| Crystal | Symmetry | Functional | Remark | Orientationally averaged effective hole mass (harmonic average) [m_e] |
|---|---|---|---|---|
| ordered Sn0.25Ge0.75Se0.25Te0.75 | Pm, #6 | r2SCAN+rVV10 | - | 0.230 |
| CsAuTe | Cmcm, #63 | DFT (r2SCAN) | - | 0.692 |
| HgBeC4N4S4 | I-4, #82 | r2SCAN+SOC | - | 2.794 |
| Cd4BeSe2Te3 | Imm2, #44 | DFT (r2SCAN) | - | 0.274 |
| MgIn2Se3S | P1, #1 | HLE17 | doubtful | 0.631 |
| SrCdS2O8 | P-3m1, #164 | r2SCAN+rVV10 | doubtful | 2.613 |
| AsGaO2S | P4mm | r2SCAN+rVV10 | - | 0.560 |
| ordered GeS0.2Se0.6Te0.2 | R3m, #160 | DFT (r2SCAN) | - | 0.393 |